| formula | case | theory | remark | result |
|---|---|---|---|---|
| AlP:Ge (F-43m, N_Ge = 3.8×10²⁰ cm⁻³, 1.56% of P sites) | periodic impurity array (q = 0), undoped r2SCAN latt. params., site sym. 3m, w/o SOC | LAK on r2SCAN geometries | not checked against measurements; another form is close in energy, and other methods may prefer it; the valence band edge is ill-defined | theoretical first moment of the lowest minority-spin in-gap impurity band above the VBM 0.15 eV; theoretical onset of the lowest minority-spin impurity band in the gap relative to E_VBM 0.00 eV; theoretical lowest minority-spin in-gap IB top above the VBM 0.30 eV; fractional occupancy of the lowest in-gap impurity band in the minority spin channel 100 %; fraction on Ge of the lowest minority-spin impurity band in the gap 29 %; percentage of the lowest-energy minority-spin dopant-induced gap band residing on atoms next to germanium 15 % |
| short-circuited MIM structure (insulator: wurtzite Al₀.₆₇Sc₀.₃₃N(0001), electrodes: VN(001)) | thickness: 8 cation planes, alloy ordering: zigzag chains of the minority cation, electrodes: B1 VN strained to the film, model: abrupt, single-domain, interface: the one P points away from | r2SCAN+rVV10 | not checked against measurements | surface density of contacts between the film's N and the electrode's V 9.6 per nm²; minimum distance between N in the film and V in the electrode 1.92 Å; average N–V contact length (N in the film, V in the electrode) 2.11 Å; surface density of contacts between the film's Sc and the electrode's N 3.6 per nm²; d_min(Sc_film–N_electrode) 2.34 Å; average Sc–N contact length (Sc in the film, N in the electrode) 2.41 Å |
| InSb:Te (F-43m, N_Te = 4.5×10²⁰ cm⁻³, 3.12% of Sb sites) | neutral dopants in a periodic supercell, lattice constants fixed at the undoped r2SCAN+rVV10 values, without SOC | HSE06 on r2SCAN geometries | this method missed its lab check; the sampled k-points may miss some valleys | upward shift of the absorption onset energy (pristine host, same electron density, uniform neutralising background) 1.028 eV; optical mass of the pristine host at the same free-electron density with compensating jellium 0.176 m_0; unscreened ω_p of the jellium-compensated pristine host at equal electron concentration 1.88 eV |
| amorphous phase of In-Ga-Zn-O with 3:1:1 cation stoichiometry | Ga atom (bonded to 4 O; 2.88 Å from the defect) at an O vacancy (charge 0; the missing O was bonded to 3 In and 1 Zn; nearest metals In at 1.8 Å, In at 2.1 Å, Zn at 2.4 Å, In at 2.4 Å and Ga at 2.9 Å) | HSE06 on r2SCAN geometries | such values missed their lab check; a learned potential made the glass | C_Q (e²qQ/h) of ⁷¹Ga -13.8 MHz |